First-principles data

Q: What does r²SCAN give for the 121Sb Mössbauer spectrum of IrPd3Sb4Sr2 (No. 115)?
A: The mean isomer shift against InSb is 0.50 mm/s.

Q: What does r²SCAN give for the 121Sb Mössbauer spectrum of Ir3La2MgSb4 (No. 115)?
A: The mean isomer shift against InSb is 2.02 mm/s.

Task: estimate the r²SCAN result for the 121Sb Mössbauer spectrum of LaO9Sb3 (No. 63).
Answer: mean isomer shift against InSb 8.41 mm/s

Task: estimate the r²SCAN result for the 121Sb Mössbauer spectrum of Cr3Mn3O16Sb2 (No. 8).
Answer: mean isomer shift against InSb 7.38 mm/s

Task: estimate the r2SCAN+rVV10 result for the 121Sb Mössbauer spectrum of Sb2SrZn (No. 139).
Answer: mean isomer shift against InSb -0.25 mm/s

Q: What does r²SCAN give for the 121Sb Mössbauer spectrum of Ca2NiPt4Sb3 (No. 115)?
A: The mean isomer shift against InSb is 2.07 mm/s.

Task: estimate the r2SCAN+rVV10 result for the 121Sb Mössbauer spectrum of Cl7Sb2Tl (No. 2).
Answer: mean isomer shift against InSb -7.92 mm/s

Task: estimate the r²SCAN result for the 121Sb Mössbauer spectrum of Ca2PdCuSb2 (P-6m2).
Answer: mean isomer shift against InSb 1.89 mm/s

Task: estimate the r²SCAN result for the 121Sb Mössbauer spectrum of GeLa2Pd4Sb3 (No. 115).
Answer: mean isomer shift against InSb 1.44 mm/s

Q: What does r2SCAN+rVV10 give for the 121Sb Mössbauer spectrum of LaSb3 (No. 12)?
A: The mean isomer shift against InSb is -1.33 mm/s.

Q: What does r2SCAN+rVV10 give for the 121Sb Mössbauer spectrum of Cs3SnSb3 (Cm)?
A: The mean isomer shift against InSb is -0.51 mm/s.

Q: What does r2SCAN+rVV10 give for the 121Sb Mössbauer spectrum of MgSb2Sn2 (No. 36)?
A: The mean isomer shift against InSb is -1.05 mm/s.